* monoclinic ZrO$_2$, $\mathrm{Nb_{Zr}}$-$\mathrm{Sc_{Zr}}$ associate, charge +1, spin 1/2, about C1 symmetry, nucleus: Zr with 7 O at 2.04 to 2.27 Å, 2.18 Å from the atom with the most spin: DD-PBE0 on HSE06 geometries (remark: a lower, rearranged state exists; the isotropic part is numerically unsure by about 3 MHz; the isotropic part lacks core polarization) isotropic ⁹¹Zr HFCC 9.73 MHz